Computed values

We ran HSE06 on BaSrCdB2O6 [#8] and found that its mean distance from Ba to its 9 nearest neighbours is 2.793 Å and its mean distance from Sr to its 9 nearest neighbours is 2.732 Å.